## Nb2Te (P4/nmm)
r2SCAN+rVV10 results
reflectance at 450 nm: 46 %
reflectance at 550 nm: 51 %
reflectance at 633 nm: 56 %
reflectance at 650 nm: 56 %

## Zr3Cu2Si4 (C2/m)
r²SCAN results
reflectance at 450 nm: 49 %
reflectance at 550 nm: 50 %
reflectance at 633 nm: 52 %
reflectance at 650 nm: 52 %

## Al4Fe3 (No. 139)
r²SCAN results
reflectance at 450 nm: 51 %
reflectance at 550 nm: 49 %
reflectance at 633 nm: 51 %
reflectance at 650 nm: 51 %

## Au3Pt5 (No. 65)
r²SCAN results
reflectance at 450 nm: 61 %
reflectance at 550 nm: 70 %
reflectance at 633 nm: 71 %
reflectance at 650 nm: 72 %